First-principles data

With r2SCAN+rVV10, we obtain for OH on fluorinated wurtzite ZnO(0001) (5.6 bridging F/nm²) (molecular adsorbate, areal density 0.92 nm⁻²) (remark: not checked against measurements; the program warned about an electronic state; a self-trapped state could be lower; the gap nearly closes, so it's sensitive to the cell and method; the slab has an unscreened polarization field) a ΔE_ads (negative means binding) of -1.87 eV.
Calculations on Pt on Si's site next to Se on Si's site in diamond cubic Si in Fd-3m (charge +2, atom: Si with 3 Si at 2.33 to 2.35 Å and 1 Se at 2.46 Å, 2.5 Å from the defect) with PBEsol ΔSCF on r2SCAN geometries (remark: such values missed their lab check; one k-point can split like atoms by about 0.3 eV; the frozen core may make Si's shifts 10 to 20% too large; less sure, as charge may have moved towards the hole) yield a change in silicon 2p binding energy from its perfect-crystal value of 1.14 eV.
With LAK on r2SCAN geometries, we obtain for a Ga atom (bonded to 5 O at 1.86 to 2.00 Å) in amorphous Ga-Zn-O with Ga:Zn = 5:1 (quenched, defect-free, sample ID 3) (remark: such values missed their lab check; a learned potential made the glass) a quadrupole interaction constant C_Q of the ⁷¹Ga nucleus of 21.2 MHz.
Calculations on a C atom (bonded to 2 H and 2 C) of intact adsorbed Si(nPr)(OMe)3 on clean TiN(100) slab (surface coverage 0.56 nm⁻²) with r2SCAN on r2SCAN+rVV10 geometries (remark: the hole is probably overscreened in this small cell) yield a Bader atomic charge q(C) in the core-hole final state, hole charge counted of -1.07 e and a core-hole-induced increase in the adsorbate's Bader electron count (overestimates CT) of 0.39.
With DFT-HSE06, we obtain for a near-interfacial H_i defect in the SiO2-on-4H-SiC(11-20) structure (1.5 Å deep in the 4H-SiC at interface 1, +1 charge state bonded to 1 C + 1 Si, -1 charge state bonded to 2 Si) (remark: one site in one model; a metastable level; this method missed its lab check) a (0/-1) charge transition level above the VBM of amorphous SiO2 of 4.21 eV and an energy from the 0/-1 transition level up to the amorphous SiO2 CBM of 3.26 eV.
With RPBE ΔSCF on r2SCAN+rVV10 geometries, we obtain for a Cl atom (bonded to Mo, and to Rh of the surface; one of 2 alike) of intact adsorbed MoCl5 on clean Rh(111) surface (surface coverage 1.01 nm⁻²) (remark: its lab check passed, but had no case like this; includes a rearrangement of the slab) a Cl 2p3/2 BE (vs. E_F, one-point calibration to experiment) of 198.46 eV.
With optB88-vdW//rev-vdW-DF2, we obtain for the dissociation of adsorbed RuF5 into adsorbed RuF4 and F on the H-covered, Al-terminated RuAl(100) surface (14.9 H nm⁻²) (surface cell area 1.07 nm²) (remark: the same calculation in rev-vdW-DF2 missed its lab check on clean surfaces' barriers; the layer rearranges into a higher form than its reference, and a lower one may exist; any barrier to entering the layer is left out) a TS energy vs. gas-phase reactant of -8.64 eV.
Calculations on the ligand transfer O* + MoF6 → O-MoF5* + F*, which hands F to a top Ti atom (originally bonded to 5 O) on clean (110) facet of rutile-structured TiO2 (1.15 nm² surface cell) with r2SCAN+rVV10 (remark: its electronic state is in doubt; sensitive to the slab's thickness) yield a ZPVE correction to the activation barrier from the adsorbed state of 0.01 eV and a zero-point correction to the adsorption energy before reaction of 0.02 eV.
Calculations on initially bare Ir(100), after adsorbing 20.4 Cl per nm² (1.18 nm² cell) with r2SCAN+rVV10 (remark: a rebuilt layer, which a real surface needn't reach; r2SCAN+rVV10's magnetism here may be an artefact) yield an average Bader charge, before surface modification, on surface Ir atoms that receive 1 added Cl of -0.06 e, a mean atoms-in-molecules (AIM) Bader charge after the modification for surface Ir having 1 added Cl in its coordination shell of 0.18 e, a ⟨d(Ir–Ir)⟩ of the intact back bonds before modification for surface Ir bonded to 1 of the added Cl atoms of 2.665 Å and a post-modification average Ir–Ir back-bond distance (unbroken bonds) at surface Ir sites with 1 added Cl of 2.649 Å.
Calculations on an O atom (bonded to 3 In; 3.56 Å from the defect) at interstitial H (charge -1; as H on metal; nearest metals In at 1.9 Å, In at 2.7 Å, In at 2.9 Å, In at 3.1 Å and In at 3.2 Å) in In2O3 with an amorphous structure with DFT-r2SCAN (remark: such values missed their lab check; a learned potential made the glass; usually not the lowest form at this charge; the sign means little, as η is near 1) yield a ¹⁷O quadrupole coupling constant (C_Q) of -3.53 MHz and a η (EFG) of 0.97.
With RPBE, we obtain for the [1-10]-axis Σ11 (113) symmetric tilt CSL boundary with manganese solute atoms in body-centred cubic molybdenum (boundary loaded with 1.01 solute atoms per nm²) (remark: the same calculation in r2SCAN missed its lab check) a strongest-binding-site segregation energy, relative to the most stable site in bulk Mo (negative if bound) of -0.89 eV.
Calculations on a Cd-on-Si substitution (Cd_Si) in beta-silicon nitride in P63/m (net charge -2 per defect, number density 1 x 10^20/cm^3, scattering by free charge carriers excluded) with PBEsol (partly with r2SCAN force constants) + T-matrix and Boltzmann transport (remark: the same calculation in r2SCAN missed its lab check on dopants that give free carriers; this method makes the pure crystal's conductivity far too high) yield an average phonon-defect relaxation rate 1/τ at 2 THz, mass mismatch only of 1.9 ns⁻¹, an average phonon-defect relaxation rate 1/τ at 3 THz, mass mismatch only of 16 ns⁻¹, an average phonon-defect relaxation rate 1/τ at 4 THz, mass mismatch only of 67 ns⁻¹, an average phonon-defect relaxation rate 1/τ at 6 THz, mass mismatch only of 160 ns⁻¹, an average phonon-defect relaxation rate 1/τ at 8 THz, mass mismatch only of 80 ns⁻¹ and an average phonon-defect relaxation rate 1/τ at 12 THz, mass mismatch only of 60 ns⁻¹.
Calculations on a single S atom inserted into amorphous TiN (average over simulation cells, zero-point energy not included) with PBEsol on rescaled r2SCAN geometries (remark: not checked against measurements; a site's energy may be too low, if the glass itself settled; a most stable site has a host atom moved to another place, and a lower one may have been missed; a learned potential made the glass) yield a solution energy per atom at the most stable site relative to triplet S2 gas of -3.26 eV.
With HSE06 on r2SCAN geometries, we obtain for Si3Ge (P-4m2) with S on 6.25% of the Ge sites (7.5×10²⁰ cm⁻³) (ordered alloy, periodic array of neutral dopants, at the undoped r2SCAN lattice, no spin-orbit coupling) (remark: not checked against measurements; its carriers are neither clearly free nor bound) an energy of the conduction valley at 0.33 of the way from Γ to Z relative to the band edge in the undoped host of 0.179 eV.
With RPBE//rev-vdW-DF2, we obtain for SiFI3* dissociation to SiI3* and F* on C54-phase TiSi2(131) with mixed Si/Ti termination (indexed with a < b < c) (remark: an adsorbate has partly split; close to its periodic image, so may depend on the cell's size; the path may rise further; it probably has a faster way to split; only an estimate, as no saddle converged) a reaction barrier measured from the adsorbed reactant of 0.68 eV.
Calculations on the Zr-Ca pair (Zr_Al–Ca_Al) in wurtzite aluminum nitride (charge +1, spin 1/2, about C1 symmetry, nucleus: N with 3 Al at 1.90 to 1.94 Å and 1 Ca at 2.19 Å, with the most spin) with r2SCAN on HSE06 geometries (remark: in a test radical the isotropic part was over 25% off the all-electron value) yield a ¹⁴N isotropic hyperfine coupling constant of 42.8 MHz and a ¹⁴N anisotropic hyperfine constant b (A∥ = a + 2b) of 33.3 MHz.